Calculated properties

F-covered Si(100) at 10.2 F atoms/nm², starting from the clean p(2×2) buckled-dimer surface, removal of one surface atom as SiF4(g), in-plane supercell area: 1.18 nm2 by r2SCAN+rVV10 (remark: not checked against measurements; a rebuilt layer, which a real surface needn't reach; an upper bound) => removal energy at the easiest site found, with any ligands taken from the surface 3.20 eV